DFT results

Sc3Ir4Zn in P4/mmm by r2SCAN meta-GGA => density 12.76 g/cm³, energy above competing phases 4 meV/atom, cohesive energy 6.15 eV/atom, states at Fermi level 0.26 per eV per atom
Hf5TaOs4 in P4/mmm by r2SCAN meta-GGA => density 17.28 g/cm³, cohesive energy 7.82 eV/atom, states at Fermi level 0.43 per eV per atom
VZr₁₅O₃₂ in P1, triclinic by r2SCAN+U => density 5.69 g/cm³, energy above competing phases 16 meV/atom
GaMg₂SbN₄ in Pc, monoclinic by r2SCAN meta-GGA => density 4.77 g/cm³, energy above competing phases -15 meV/atom, cohesive energy 4.07 eV/atom
Nb₂Ba₂O₇ in Cmcm, orthorhombic by r2SCAN meta-GGA => density 5.89 g/cm³, energy above competing phases 13 meV/atom, cohesive energy 6.52 eV/atom
In₂MgGe₂ in P-3m1, trigonal by r2SCAN meta-GGA => density 5.67 g/cm³, energy above competing phases 113 meV/atom, cohesive energy 2.85 eV/atom, states at Fermi level 0.25 per eV per atom
cobalt antimony sulfide in P2₁3, cubic by r2SCAN+rVV10 => density 7.21 g/cm³, energy above competing phases 17 meV/atom, cohesive energy 4.01 eV/atom [experiment: density = 7.08 g/cm³ (ullmannite type, high-pressure modification, 298 K, X-ray density)]
Y₄TlS₃ in P6₃/mmc, hexagonal by r2SCAN meta-GGA => density 5.87 g/cm³, energy above competing phases 4 meV/atom, cohesive energy 5.25 eV/atom, states at Fermi level 0.47 per eV per atom
IrLaO₃ in Pnma, orthorhombic by r2SCAN meta-GGA => density 9.89 g/cm³, energy above competing phases 75 meV/atom, cohesive energy 6.15 eV/atom
olivine-type Mg2SiS4 in Pnma by r2SCAN meta-GGA => density 2.43 g/cm³, energy above competing phases -44 meV/atom, cohesive energy 4.17 eV/atom
SnSc₂Sb in R-3m, rhombohedral by optB86b-vdW => density 5.50 g/cm³, energy above competing phases 124 meV/atom, states at Fermi level 0.44 per eV per atom
double perovskite IrFeCa₂O₆ by r2SCAN+U => density 6.20 g/cm³, energy above competing phases 3 meV/atom
IrV₆Si in Pm-3, cubic by r2SCAN meta-GGA => density 8.31 g/cm³, energy above competing phases 19 meV/atom, cohesive energy 5.49 eV/atom, states at Fermi level 1.04 per eV per atom
C₆H₈O₂N₃Cl in P2₁/c, monoclinic by r2SCAN+D4 => density 1.60 g/cm³, energy above competing phases 214 meV/atom
Mg3Se2S in Cc by r2SCAN+rVV10 => density 2.93 g/cm³, energy above competing phases 39 meV/atom, cohesive energy 3.83 eV/atom
Ni₂ScSi₂ in I4/mmm, tetragonal by r2SCAN meta-GGA => density 5.29 g/cm³, energy above competing phases -36 meV/atom, cohesive energy 5.34 eV/atom, states at Fermi level 0.68 per eV per atom